DFT results

r2SCAN+U predicts that FrMnF4·2H2O in C2/c, No. 15 has a saturation magnetization of 0.29 T.
r2SCAN+U predicts that TlNp6O18 in P1, No. 1 has a neptunium 5f occupation number per atom of 3.6, a neptunium 5f band centre (filled states only, valence band top at zero) of -1.85 eV, an oxygen 2p occupation number per atom of 4.4 and an oxygen 2p band centre (filled states only, valence band top at zero) of -2.80 eV.
DFT (r2SCAN) gives YNbGe in P4/nmm, No. 129 a reflectance at 450 nm of 55 %, a reflectance at 550 nm of 48 %, a reflectance at 633 nm of 48 % and a reflectance at 650 nm of 49 %.
DFT (r2SCAN) gives HfTa5Nb4 in P4/mmm, No. 123 an interband imaginary permittivity ε″ at 0.5 eV of 117, an interband imaginary permittivity ε″ at 0.75 eV of 48, an interband imaginary permittivity ε″ at 1 eV of 22, an interband imaginary permittivity ε″ at 1.25 eV of 15, an interband imaginary permittivity ε″ at 1.5 eV of 11 and an interband imaginary permittivity ε″ at 2 eV of 9.8.
DFT (r2SCAN) gives BaPtZn2 in R3m, No. 160 a calculated Eg^SOC of 0.00 eV.
hybrid DFT (HSE06) gives InSbTe2 in R3m, No. 160 a calculated band gap of 0.00 eV.
DFT (r2SCAN) predicts that Bi2NpMoO8 in Cmmm, No. 65 has an n-type DOS effective mass of 4.5 mₑ, a CB effective density of states at 300 K of 2.4e+20 cm⁻³, an energy separation to the next conduction band of the same spin of 0.20 eV, an effective hole mass of 2.4 mₑ, a DOS effective mass m*_DOS (holes) of 2.9 mₑ and an effective density of states in the valence band at 300 K of 1.2e+20 cm⁻³.
DFT (r2SCAN) gives Ag3Sc3TiSe8 in R-3m, No. 166 a mean Bader atomic volume of silver of 19.6 Å3, a mean Bader atomic volume of scandium of 10.8 Å3, a mean Bader atomic volume of titanium of 9.9 Å3 and a mean Bader atomic volume of selenium of 30.2 Å3.